Simulation summary

We ran derived from r2SCAN and from the RPA on formation and cohesion (on r2SCAN's orbitals) on Pb3Rh2 [R-3c] and found that its RPA–DFT formation energy discrepancy is 0.064 eV atom⁻¹.
When CSi2V4 [Pbam] is calculated with derived from r2SCAN and from the RPA on formation and cohesion (on r2SCAN's orbitals), the RPA–DFT formation energy discrepancy is 0.056 eV atom⁻¹.